DFT results

We ran PBE+D3 on the ordered Cd$_{0.5}$Zn$_{0.5}$Se$_{0.5}$Te$_{0.5}$ (11$\bar{2}$0) surface in R3m, no. 160 (6.4 Å thick layer) and found that its conduction band minimum below the vacuum level is 3.78 eV.

When the ordered Hf$_{0.5}$Ti$_{0.5}$N (110) surface in P4/mmm, no. 123 (6.6 Å thick layer) is calculated with PET-OMAD-S (machine-learned potential), the surface energy σ is 1.35 J/m2.

When alumotantite (aluminum orthotantalate) is calculated with DFT (PBEsol), the computed band gap is 3.31 eV.

When a neutral P-on-Ni antisite (11-fold site) in Ni2P in P31m (27-atom cell, P-rich) is calculated with DFT-LDA (remark: doubtful: it includes the strain energy of another functional's geometry), the formation energy is 1.20 eV.

We ran HSE06@PBE on the (010) surface of Ta2O5 in Cmmm (19.7 Å film) and found that its ionisation energy is 6.85 eV.

We ran PW91 on a 2D sheet of PdNb$_2$SeS$_5$ (remark: doubtful) and found that its WF is 5.40 eV.

We ran PBEsol+D3(BJ) on neutral antisite In on the Sb sublattice in ordered In$_{0.5}$Al$_{0.5}$Sb in I$\bar{4}$2d, no. 122 (32-atom cell, μ$_i$ = μ$_i$(pure element)) (remark: doubtful: it includes the strain energy of another functional's geometry) and found that its formation energy is 1.39 eV.

We ran DFT (PBE) on Sb$_2$Ga$_2$YN$_5$ in I$\bar{4}$m2, no. 119 (remark: doubtful: it includes the strain energy of another functional's geometry) and found that its enthalpy of formation is 0.11 eV/atom.